First-principles data

Task: estimate the r2SCAN result for interstitial H in amorphous InGaZnO4 (charge -1, as a hydroxyl whose O is bonded to Ga at 1.91 Å, Ga at 2.12 Å, with the next O 2.15 Å from H) (remark: a learned potential made the glass; this method's wavenumbers just missed their lab check).
Answer: calculated harmonic O-H stretch frequency 3692 cm^-1, bond length d(O-H) 0.967 Å and Bader charge of the hydrogen atom 0.58 e